| formula | symmetry | case | method | remark | result |
|---|---|---|---|---|---|
| TiNbAlC | P-6m2, No. 187 | P-6m2 configuration, 0% heteroatomic pairs | optB88-vdW | - | heat of formation -0.69 eV atom⁻¹ |
| MnMoN2 | P-6m2, No. 187 | 3 GPa | r2SCAN meta-GGA | - | electronic density of states near the Fermi level (within about 0.4 eV) 0.239 states/eV per atom; maximum site-projected spin moment 3.994 Bohr magnetons |
| Ca2TiSnO6 | Pmm2, No. 25 | - | GGA-PBE | doubtful: it includes the strain energy of another functional's geometry | heat of formation -2.57 eV atom⁻¹ |
| Ta2W2CN | P2/m, No. 10 | - | MACE-MPA-0 (machine-learned potential) | - | VRH shear modulus G 91.90 GPa; modulus of elasticity (Hill average) 248.3 GPa; ν_H 0.351; longitudinal wave speed c_L in a polycrystal 4.971 km/s; shear sound speed (polycrystalline) 2.383 km/s; Debye temperature from elastic constants 340.0 K |
| TiNbFe4 | F-43m, No. 216 | - | SevenNet-0 (machine-learned potential) | - | volume per atom 13.0 Å³ per atom |
| Li2As3 | C2/m, No. 12 | - | DFT-LDA | doubtful | effective mass of electrons 0.24 m₀ |
| Ba3WS6 | Fm-3m | - | GGA-PBEsol | - | volume per atom 28.0 Å³ per atom |
| ZnBi | Pbca | +4.5% biaxial strain in the (001) plane | GGA-PBEsol | - | lattice parameter along the a axis 6.666 angstrom; unit-cell parameter b 8.304 angstrom; lattice constant c 7.924 angstrom; density 8.310 g/cc; mean distance to the closest neighbouring atom 2.711 angstrom; minimum first-shell distance around Bi 2.767 angstrom |